First-principles data

gaseous As(SiMe3)Cl2 (name: dichloro(trimethylsilyl)arsine) was studied in ωB97X-D3(BJ), where its Hirshfeld charge on the As atom equals 0.18 e, its Hirshfeld charge on the trimethylsilyl ligand equals 0.10 e and its Hirshfeld charge on each Cl atom equals -0.14 e. an isolated neutral B–Cd atom pair (head-on impact, CM-frame energies, lowest electronic state obtained) was studied in scalar-relativistic Hartree-Fock (remark: not checked against measurements), where its distance of closest approach (at 1 eV) equals 1.934 Å, its distance of closest approach (at 3 eV) equals 1.696 Å, its distance of closest approach (at 10 eV) equals 1.374 Å, its distance of closest approach (at 30 eV) equals 1.085 Å, its distance of closest approach (at 100 eV) equals 0.814 Å and its distance of closest approach (at 300 eV) equals 0.606 Å. A substitutional arsenic impurity at the gallium site in wurtzite gallium nitride (No. 186) (charge 0, atom: As with 3 N at 1.93 Å, part of the defect) was studied in r²SCAN, where its Bader charge of As (ground state) equals 1.30 e. Within HSE06 on r²SCAN+rVV10 geometries, Ga-doped m-HfO₂ (P21/c), 18.8 cat% Ga, with 4.69% compensating O vacancies (fully relaxed, single Hf₂₆Ga₆O₆₁ SQS) (remark: not checked against measurements) is found to have a calculated band gap (counting any defect levels) of 5.50 eV. Within HSE06 (partly with r²SCAN force constants) + T-matrix and Boltzmann transport, a substitutional sulfur impurity at the arsenic site in cubic boron arsenide (q = +1, no scattering by free electrons or holes) (remark: the same calculation in r2SCAN missed its lab check on dopants that give free carriers) is found to have a threshold defect concentration (lowering the lattice thermal conductivity at 300 K by 10%) of 9.2e+17 cm⁻³ and a threshold defect concentration (lowering the lattice thermal conductivity at 300 K by 50%) of 1e+19 cm⁻³. Cu at the Σ11 (113)[1-10] symmetric tilt grain boundary in fcc Ir (1.17 solute atoms per nm²) was studied in r²SCAN (remark: this method missed its lab check), where its segregation energy from its most stable site in bulk Ir (negative if bound) (most stable site) equals -0.23 eV. Within CCSD(T)//ωB97X-D3(BJ), electron-impact dissociative attachment of CF₃CH₂ gas forming CF₃CH and H⁻ (parent molecule: 2,2,2-trifluoroethyl radical) (remark: not checked against measurements) is found to have a thermochemical threshold energy at 0 K of 4.06 eV. amorphous Ta48Si12N40 (melt-quenched) was studied in PBEsol (remark: a learned potential made the glass), where its density of states at the Fermi level equals 0.36 states/(eV atom). Within rev-vdW-DF2, Al(CH₃)₃ on CH₃-precovered Rh(111) (7.0 CH₃/nm²) (supercell area of 1.01 nm²) is found to have a longest Al-C bond length within the adsorbate of 1.98 Å. Within r²SCAN, Ti-alloyed polar Pca2₁ ZrO₂ with Ti on 18.8% of cation sites (zero stress, one Zr₂₆Ti₆O₆₄ SQS supercell, coherent switching path through the t-phase) (remark: the same calculation in r2SCAN+rVV10 missed its lab check; real films switch at far lower fields) is found to have an intrinsic coercive field from the path's steepest slope (forward) of 8.1 MV/cm and an intrinsic coercive field from the path's steepest slope (backward) of 6.1 MV/cm. Within optB88-vdW//rev-vdW-DF2, the reaction MoO2(NH)Cl* → MoO2(NH)* + Cl* on Mo/N-terminated β-Mo2N(001) (remark: this method puts whole depositions too far uphill; the program warned about an electronic state) is found to have a reaction energy (each species adsorbed separately) of 0.12 eV. Within B2GP-PLYP-D3(BJ)//ωB97X-D3(BJ), the gas-phase ion-pair formation e⁻ + NHEt → NEt⁺ (rearranged) + H⁻ + e⁻ (parent molecule: ethylaminyl radical) (remark: not checked against measurements) is found to have a thermochemical threshold energy at 0 K of 9.95 eV. Within HSE06, vacancy-compensated La-doped Pca2₁ Hf₀.₅Zr₀.₅O₂, La on 12.5% of cation sites and vacancies on 3.12% of O sites (σ = 0, Hf₁₄Zr₁₄La₄O₆₂ SQS (one configuration), monodomain, direction 1 = longest axis, direction 3 = +P defined from the fluorite structure) (remark: not checked against measurements; the polar phase is strongly distorted) is found to have a piezoelectric constant d31 of -4.2 pm/V, a piezoelectric constant d32 of -3.2 pm/V, a piezoelectric constant d15 of -1.8 pm/V and a piezoelectric constant d24 of 6.4 pm/V. A substitutional silicon impurity at the yttrium site in YAG (YAG) was studied in DD-RSH-CAM (remark: a charge may not be stable; this method missed its lab check on levels), where its zero phonon line (hole capture at charge 0) equals 5.84 eV, its relaxation energy (hole capture at charge 0) equals 2.86 eV, its mean phonon energy (hole capture at charge 0) equals 47 meV, its lower bound on the Huang Rhys factor (hole capture at charge 0) equals 60.7, its classical barrier to nonradiative capture (hole capture at charge 0) equals 0.78 eV and its emission peak if radiative (hole capture at charge 0) equals 2.98 eV. A freestanding (110) thin film (t = 1.82 nm) of nickel monoaluminide (NiAl) (No. 221) (9 layers of atoms, upper face decorated with ordered oxygen adatoms at an areal density of 8.6 nm⁻²) was studied in RPBE on rescaled r²SCAN geometries (remark: not checked against measurements), where its adsorption energy per O atom (against ½ O2, negative if bound, without zero-point energy) equals -3.14 eV. Within ωB97M-V//ωB97X-D3(BJ), gaseous GeCl3(NEtMe) (name: trichloro(ethylmethylamino)germane) (remark: the ion is at best metastable) is found to have a change in the cation's energy on relaxing from the neutral's geometry of -0.60 eV. Within r²SCAN, an O vacancy near the interface of amorphous Al2O3 on β-Ga2O3(-201) (1.1 Å into the β-Ga2O3 from interface 1, total charge 0, reaction: the O vacancy + H2 → 2 H on its cations) (remark: one path at one site in one model; only H's modes are counted; not checked against measurements) is found to have a zero-point correction to the forward barrier (with hydrogen) of -0.082 eV, a zero-point correction to the forward barrier (with deuterium) of -0.058 eV, a zero-point correction to the reverse barrier (with hydrogen) of 0.026 eV, a zero-point correction to the reverse barrier (with deuterium) of 0.019 eV, a zero-point correction to the reaction energy (with hydrogen) of -0.109 eV and a zero-point correction to the reaction energy (with deuterium) of -0.077 eV. Within transition-state theory on rev-vdW-DF2//r²SCAN+rVV10, the reaction benzaldehyde → C7H6O* (in which its C bonds to the surface's N) on bare TiN(100) slab (1.16 nm² supercell, gas pressure 10 Pa) (remark: this method missed its lab check on sticking probabilities; the product can fall back, so it assumes a further step that takes 1 s) is found to have a log10 of the net rate per site in s⁻¹, ignoring competing reactions (150 °C) of -9.4, a log10 of the net rate per site in s⁻¹, ignoring competing reactions (250 °C) of -7.6, a log10 of the net rate per site in s⁻¹, ignoring competing reactions (350 °C) of -6.7 and a log10 of the net rate per site in s⁻¹, ignoring competing reactions (450 °C) of -7.5. Within r²SCAN, a freestanding (110) thin film (t = 1.98 nm) of copper dialuminide (CuAl₂) (No. 140) (19-atomic-layer slab, both surfaces Al-terminated, unrelaxed spacing of 0.77 Å to the subsurface Cu layer, T = 300 K, transport along [001]) (remark: not checked against measurements) is found to have a ballistic conductance per width (Fermi level shifted by -0.2 eV) of 23.6 G₀/nm, a ballistic conductance per width (Fermi level shifted by -0.1 eV) of 24.7 G₀/nm, a ballistic conductance per width (Fermi level shifted by +0.1 eV) of 26.0 G₀/nm and a ballistic conductance per width (Fermi level shifted by +0.2 eV) of 25.3 G₀/nm. F interstitial in amorphous In-Ga-O (In:Ga = 2:1) (site of a twofold-coordinated fluoride anion at charge -1, F–Ga and F–In distances of 1.98 and 2.30 Å respectively, Fermi energy at the conduction band edge, with respect to ½F₂) was studied in DD-PBE0 (remark: a learned potential made the glass; not checked against measurements; one site in one model), where its formation energy (charge -1) equals -3.28 eV. Within transition-state theory on r²SCAN+rVV10, the reaction Ru(chd)(CO)3 → C9H7O3Ru* + H* (by C-H scission; Ru(chd)(CO)3 = tricarbonyl(1,3-cyclohexadiene)ruthenium) at a full inhibitor layer of acetic acid (bound by AcOH → C2H3O2* + ½ H2; 7.6 per nm²) on Ru (0001), bare (1.57 nm² supercell, gas pressure 10 Pa) (remark: not checked against measurements; a surface atom is drawn up, over an unknown barrier; from a constrained structure, not a true saddle; the final products' energy is unknown; the inhibitors move aside, over an unknown barrier; with estimated vibrations) is found to have a log10 of the net rate per site in s⁻¹, ignoring competing reactions (150 °C) of -67.8, a log10 of the net rate per site in s⁻¹, ignoring competing reactions (250 °C) of -55.6 and a log10 of the net rate per site in s⁻¹, ignoring competing reactions (350 °C) of -47.3. Within HSE06, polar orthorhombic (Pca21) HfO2 with Si on 6.25% of the cation sites and uncompensated vacancies on 3.12% of the O sites (stress-free, one quasi-random Hf30Si2O62 cell, single domain, axis 1 the long one and 3 along the polarization as counted from fluorite) (remark: not checked against measurements) is found to have a piezoelectric constant d33 of -3.2 pm/V, a piezoelectric constant d31 of -3.9 pm/V, a piezoelectric constant d32 of 0.0 pm/V, a piezoelectric constant d15 of -4.8 pm/V, a piezoelectric constant d24 of 8.8 pm/V and a piezoelectric constant d33,f of a clamped film (along c) of -4.10 pm/V. Within ωB97M-V//r²SCAN+rVV10, the reaction N-H* + Zr(NEtMe)4 → N-Zr(NEtMe)3* + HNEtMe (first ligand exchange) on β-Si3N4(0001) with 6.0 NH2 and 6.0 NH per nm² (1.50 nm² cell) (remark: not checked against measurements) is found to have an adsorption energy before reaction (negative if bound) of -1.01 eV, a reaction energy (from the separated reactants to the separated products) of -0.67 eV, a reaction energy (from the separated reactants to the separated products, at the best site found) of -0.83 eV and a reaction energy (from the separated reactants to the adsorbed products, before desorption) of -0.68 eV. Within r²SCAN+rVV10, wurtzite-phase AlN ((0001) layer biaxially strained by +3%) is found to have a mean Bader charge of Al of 2.50 e and a mean Bader charge of N of -2.50 e.